At the ωB97M-V//ωB97X-D3(BJ) level, the reactant complex of the gas-phase reaction Hf(CH3)2Cp2 + Si(OH)(OSiH3)3 → Hf(OSi(OSiH3)3)(CH3)Cp2 + CH4 (singlet; second reactant: a molecular model of a lone silanol; surface modeled: silica) (remark: not checked against measurements) shows an enthalpy minus the summed enthalpies of the isolated reactants, all at 298 K of -30.8 kJ mol⁻¹. According to PW6B95-D3(BJ)//ωB97X-D3(BJ), the product complex of the gas-phase silylation Co(tmeda)Cl2 + SiH4 → Co(tmeda)(SiH3)Cl + HCl (quartet; tmeda: tetramethylethylenediamine) (remark: not checked against measurements) has an enthalpy minus the summed enthalpies of the isolated reactants, all at 298 K of 117.1 kJ mol⁻¹. According to PBE0-D3(BJ)//ωB97X-D3(BJ), the pre-reactive complex for gas-phase ligand exchange between PtF<sub>6</sub> and AlH(CH<sub>3</sub>)<sub>2</sub> to form PtHF<sub>5</sub> and Al(CH<sub>3</sub>)<sub>2</sub>F (multiplicity = 3) (remark: not checked against measurements; strong spin-orbit coupling is left out) has an enthalpy minus the summed enthalpies of the isolated reactants, all at 298 K of -463.5 kJ mol⁻¹. At the ωB97M-V//ωB97X-D3(BJ) level, the exit-channel complex of the gas-phase WOF<sub>4</sub> + Zn(C<sub>2</sub>H<sub>5</sub>)<sub>2</sub> → WO(C<sub>2</sub>H<sub>5</sub>)F<sub>3</sub> + Zn(C<sub>2</sub>H<sub>5</sub>)F ligand exchange (S = 0) (remark: not checked against measurements) shows an enthalpy minus the summed enthalpies of the isolated reactants, all at 298 K of -95.9 kJ mol⁻¹. According to r2SCAN-D4//ωB97X-D3(BJ), an intermediate in the gas-phase ligand-exchange reaction HfF<sub>4</sub> + Al(C<sub>2</sub>H<sub>5</sub>)<sub>3</sub> → Hf(C<sub>2</sub>H<sub>5</sub>)F<sub>3</sub> + Al(C<sub>2</sub>H<sub>5</sub>)<sub>2</sub>F (on the singlet surface, new bonds made with the old ones still present) (remark: not checked against measurements) has an enthalpy minus the summed enthalpies of the isolated reactants, all at 298 K of -107.7 kJ mol⁻¹. At the PBE0-D3(BJ)//ωB97X-D3(BJ) level, the product complex of the gas-phase ligand exchange Cu(acac)2 + BH3 → CuH(acac) + BH2OC(CH3)(CHC(CH3)(O)) (doublet; acac: acetylacetonate) (remark: not checked against measurements) shows an enthalpy minus the summed enthalpies of the isolated reactants, all at 298 K of -88.7 kJ mol⁻¹. According to PW6B95-D3(BJ)//ωB97X-D3(BJ), the pre-reaction complex of the gas-phase protolysis BBr<sub>3</sub> + CH<sub>3</sub>OH → BBr<sub>2</sub>OCH<sub>3</sub> + HBr (S = 0) (remark: not checked against measurements) has an enthalpy minus the summed enthalpies of the isolated reactants, all at 298 K of -50.9 kJ mol⁻¹. At the r2SCAN-D4//ωB97X-D3(BJ) level, the reactant complex of the gas-phase abstraction BBr3 + SiCl3 → BBr2 + SiBrCl3 (doublet) (remark: not checked against measurements) shows an enthalpy minus the summed enthalpies of the isolated reactants, all at 298 K of -43.7 kJ mol⁻¹. According to r2SCAN-D4//ωB97X-D3(BJ), the product complex of the gas-phase silylation Rh(cod)Cp + SiH4 → Rh(SiH3)(cod) + CpH (singlet; cod: 1,5-cyclooctadiene) (remark: not checked against measurements) has an enthalpy minus the summed enthalpies of the isolated reactants, all at 298 K of 31.0 kJ mol⁻¹. According to r2SCAN-D4//ωB97X-D3(BJ), the pre-reactive complex for gas-phase ligand exchange between Rh(CH<sub>2</sub>CHCH<sub>2</sub>)<sub>3</sub> and Al(CH<sub>3</sub>)<sub>2</sub>Cl to form Rh(CH<sub>2</sub>CHCH<sub>2</sub>)<sub>2</sub>Cl and Al(CH<sub>2</sub>CHCH<sub>2</sub>)(CH<sub>3</sub>)<sub>2</sub> (S = 0) (remark: not checked against measurements) has an enthalpy minus the summed enthalpies of the isolated reactants, all at 298 K of -44.5 kJ mol⁻¹. At the PBE0-D3(BJ)//ωB97X-D3(BJ) level, the reactant complex for gas-phase abstraction from MoOCl<sub>3</sub> by CH<sub>3</sub> to give MoOCl<sub>2</sub> and CH<sub>3</sub>Cl (multiplicity = 3) (remark: not checked against measurements) shows an enthalpy minus the summed enthalpies of the isolated reactants, all at 298 K of -38.7 kJ mol⁻¹. According to r2SCAN-D4//ωB97X-D3(BJ), the reactant complex of the gas-phase abstraction Ir(MeCp)(chd) + O → Ir(cyclo[C(CH2)CHCHCHCH])(chd) + OH (triplet; chd: 1,3-cyclohexadiene) (remark: not checked against measurements) has an enthalpy minus the summed enthalpies of the isolated reactants, all at 298 K of -201.3 kJ mol⁻¹. At the PBE0-D3(BJ)//ωB97X-D3(BJ) level, the reactant complex of the gas-phase protolysis Rh(acac)(cod) + HI → Rh(cod)I + Hacac (singlet; Hacac: acetylacetone (enol), acac: acetylacetonate, cod: 1,5-cyclooctadiene) (remark: not checked against measurements) shows an enthalpy minus the summed enthalpies of the isolated reactants, all at 298 K of -46.6 kJ mol⁻¹. At the r2SCAN-D4//ωB97X-D3(BJ) (ωB97X-V for some structures) level, the encounter complex in the gas-phase formation of RuH(OC<sub>6</sub>H<sub>5</sub>)(C<sub>6</sub>H<sub>6</sub>) from Ru(C<sub>6</sub>H<sub>6</sub>) and C<sub>6</sub>H<sub>5</sub>OH (triplet; second reactant: a molecular model of a phenolic hydroxyl; surface modeled: an oxidised carbon mask, or a resist) (remark: not checked against measurements) shows an enthalpy minus the summed enthalpies of the isolated reactants, all at 298 K of -137.1 kJ mol⁻¹. At the PW6B95-D3(BJ)//ωB97X-D3(BJ) (ωB97X-V for some structures) level, the prereaction complex for the addition WOF<sub>4</sub>(g) + BH<sub>3</sub>(g) → WH(BH<sub>2</sub>O)F<sub>4</sub>(g) (S = 0) (remark: not checked against measurements) shows an enthalpy minus the summed enthalpies of the isolated reactants, all at 298 K of -50.9 kJ mol⁻¹. According to r2SCAN-D4//ωB97X-D3(BJ), the exit-channel complex of the gas-phase MoF<sub>6</sub> + AlI<sub>3</sub> → MoF<sub>5</sub>I + AlFI<sub>2</sub> ligand exchange (S = 0) (remark: not checked against measurements) has an enthalpy minus the summed enthalpies of the isolated reactants, all at 298 K of -74.2 kJ mol⁻¹. According to ωB97M-V//ωB97X-D3(BJ), the exit-channel complex of the gas-phase IrF<sub>6</sub> + SiCl<sub>4</sub> → IrClF<sub>5</sub> + SiCl<sub>3</sub>F ligand exchange (quartet spin state) (remark: not checked against measurements; strong spin-orbit coupling is left out) has an enthalpy minus the summed enthalpies of the isolated reactants, all at 298 K of -90.1 kJ mol⁻¹. At the ωB97M-V//ωB97X-D3(BJ) level, the prereaction complex for gas-phase formation of PtH(CH<sub>3</sub>O)(CH<sub>3</sub>)<sub>2</sub> from Pt(CH<sub>3</sub>)<sub>2</sub> and CH<sub>3</sub>OH by oxidative addition (OA) (S = 0) (remark: not checked against measurements) shows an enthalpy minus the summed enthalpies of the isolated reactants, all at 298 K of -63.0 kJ mol⁻¹. At the r2SCAN-D4//ωB97X-D3(BJ) level, the pre-reaction complex of the gas-phase protolysis MoO<sub>2</sub>F<sub>2</sub> + CH<sub>3</sub>OH → MoO<sub>2</sub>(CH<sub>3</sub>O)F + HF (S = 0) (remark: not checked against measurements) shows an enthalpy minus the summed enthalpies of the isolated reactants, all at 298 K of -61.9 kJ mol⁻¹. At the ωB97M-V//ωB97X-D3(BJ) level, the precomplex for the vapor-phase conversion of WF<sub>6</sub> and Si(NH<sub>2</sub>)<sub>4</sub> into W(NHSi(NH<sub>2</sub>)<sub>3</sub>)F<sub>5</sub> and HF (singlet; second reactant: a molecular model of an amino group; surface modeled: silicon nitride) (remark: not checked against measurements) shows an enthalpy minus the summed enthalpies of the isolated reactants, all at 298 K of -49.6 kJ mol⁻¹. According to PBE0-D3(BJ)//ωB97X-D3(BJ), the reactant complex of the gas-phase oxidative addition Rh(acac)(CO) + SiH2Cl2 → RhH(SiHCl2)(acac)(CO) (singlet; acac: acetylacetonate) (remark: not checked against measurements) has an enthalpy minus the summed enthalpies of the isolated reactants, all at 298 K of -85.4 kJ mol⁻¹. According to PBE0-D3(BJ)//ωB97X-D3(BJ), the product complex of the gas-phase abstraction VOCl3 + SiH3 → VOCl2 + SiH3Cl (doublet) (remark: not checked against measurements) has an enthalpy minus the summed enthalpies of the isolated reactants, all at 298 K of -206.4 kJ mol⁻¹. At the PBE0-D3(BJ)//ωB97X-D3(BJ) level, the pre-reaction complex of the gas-phase silylation RuF₅ + SiH₄ → Ru(SiH₃)F₄ + HF (quartet state) (remark: not checked against measurements) shows an enthalpy minus the summed enthalpies of the isolated reactants, all at 298 K of -69.1 kJ mol⁻¹. According to ωB97M-V//ωB97X-D3(BJ), the reactant-side complex (Si(CH<sub>3</sub>)<sub>3</sub>(OCH<sub>3</sub>) + HOSiH<sub>2</sub>OSiH<sub>2</sub>OH → Si(CH<sub>3</sub>)<sub>3</sub>(OSiH<sub>2</sub>OSiH<sub>2</sub>OH) + CH<sub>3</sub>OH, gas phase) (singlet; second reactant: a molecular model of a pair of neighbouring silanols; surface modeled: silica) (remark: not checked against measurements) has an enthalpy minus the summed enthalpies of the isolated reactants, all at 298 K of -47.2 kJ mol⁻¹.